First-principles data

Within HISS, an As dangling bond (backed by one Al, one Ga and one In) with O in place of the As near the interface of Al2O3 on As-terminated In0.5Ga0.5As(001) (0.8 Å into the In0.5Ga0.5As from interface 2, the lower As-terminated (001) face of In0.5Ga0.5As against Al2O3) (remark: one site in one model; the defect moves or rebonds away from this site; not checked against measurements) is found to have a passivation reaction energy (negative if exothermic) exchanging atoms with O2 molecules and grey As (Fermi level at mid-gap of In0.5Ga0.5As) of -2.19 eV.